{"formula": "Ca2Ag9Al8", "sg": "R-3m", "xc": "r²SCAN", "mean atomic volume [Å³ per atom]": 18.3}